Within r2SCAN+rVV10, a (100)-oriented surface of Sr₅Sn₂As₆ (No. 55) is found to have a surface formation energy of 0.62 J/m².
Within r2SCAN, a (010)-oriented surface of GeO (No. 19) is found to have a surface formation energy of 0.26 J/m².
A (110)-oriented surface of Rb₂Cr₂O₇ (No. 15) (spin-paired calculation) was studied in r2SCAN, where its surface formation energy equals 0.21 J/m².
A (101̄0)-oriented surface of Zr₆FeBi₂ (No. 189) was studied in r2SCAN, where its surface formation energy equals 1.20 J/m².
Within r2SCAN, a (011̄8)-oriented surface of ZnAlAsSe (No. 160) is found to have a surface formation energy of 0.65 J/m².
The (111) surface of Ti6CN2 (P42/mnm) was studied in r2SCAN, where its surface formation energy equals 2.77 J/m².
Within r2SCAN+rVV10, a (010)-oriented surface of KSbS₂ (No. 15) is found to have a surface formation energy of 0.27 J/m².
Within r2SCAN, a (100)-oriented surface of CdSnGeAsP (No. 1) (remark: perhaps lowered by a distortion) is found to have a surface formation energy of 0.65 J/m².